DFT results

Formula & Case & Functional & Remark & (+4/+3) charge transition level above the VBM of amorphous In$_{2}$O$_{3}$ [eV] & (+3/+2) charge transition level above the VBM of amorphous In$_{2}$O$_{3}$ [eV] & (+2/+1) charge transition level above the VBM of amorphous In$_{2}$O$_{3}$ [eV] & (+2/0) charge transition level above the VBM of amorphous In$_{2}$O$_{3}$ [eV] & (+1/-1) charge transition level above the VBM of amorphous In$_{2}$O$_{3}$ [eV] \\
\hline
copper substituting for indium near the interface of amorphous HfO$_{2}$ on amorphous In$_{2}$O$_{3}$ & 3.2 Å deep in a-In$_{2}$O$_{3}$, measured from interface 1 & HSE06 hybrid DFT & one site in one model; the glass itself may hold the carrier; includes a wider rearrangement of the stack; involves a charge at which the stack's own anions bond to each other & 0.39 & 0.90 & 1.46 & 1.48 & 1.46 \\